Computed values

orthorhombic CuGaSnSe₄ [Imma, #74] was studied in DFT-PBEsol, where its energy of formation equals -0.36 eV per atom.
monoclinic Cs₂Hg₂Te₃ [C2/m, #12] was studied in DFT-HSE06, where its energy of formation equals -0.68 eV per atom.
monoclinic CaSb₄ [P2₁/c, #14] was studied in DFT-PBEsol, where its energy of formation equals -0.24 eV per atom.
monoclinic LaYAg₃Zn [Cm, #8] was studied in SevenNet-l3i5 (machine-learned potential), where its energy of formation equals -0.33 eV per atom.
Ba2Mg4Cu2ZnCd [P4mm] was studied in DFT-PBEsol, where its energy of formation equals -0.09 eV per atom.
triclinic YAl₅As₅Se [P1, #1] was studied in r2SCAN+SOC (remark: doubtful: it includes the strain energy of another functional's geometry), where its energy of formation equals -0.56 eV per atom.
trigonal Ag₂InGaS₄ [P3̄m1, #164] was studied in DFT-PBEsol, where its energy of formation equals -0.37 eV per atom.
Ba2AlBiO6 [Fm-3m] was studied in OFR2, where its energy of formation equals -2.34 eV per atom.
hexagonal BaAgSb [P6̄m2, #187] was studied in DFT-PBEsol, where its energy of formation equals -0.78 eV per atom.
Within DFT (LDA), cubic Cr₃Fe [Pm3̄n, #223] (remark: doubtful) is found to have an energy of formation of -0.03 eV per atom.
monoclinic Sn₂TiTe₆ [C2/m, #12] was studied in vdW-DF2 (remark: doubtful: it includes the strain energy of another functional's geometry), where its energy of formation equals -0.13 eV per atom.
orthorhombic Sr₂Rh₂Fe [Immm, #71] was studied in DFT-r2SCAN (remark: not the ground state; doubtful: it includes the strain energy of another functional's geometry), where its energy of formation equals -0.15 eV per atom.
monoclinic GeSnO₄ [C2, #5] was studied in DFT-r2SCAN, where its energy of formation equals -1.59 eV per atom.
Within MACE-MPA-0 (machine-learned potential), rhombohedral Sb₄SeS₂ [R3̄m, #166] (remark: doubtful: it includes the strain energy of another functional's geometry) is found to have an energy of formation of -0.14 eV per atom.
Within SevenNet-0 (machine-learned potential), orthorhombic Mn₂Co₃Si [Cmmm, #65] is found to have an energy of formation of -0.27 eV per atom.
cubic Na₉NTe₃ [Pm3̄m, #221] was studied in DFT-PBEsol, where its energy of formation equals -0.56 eV per atom.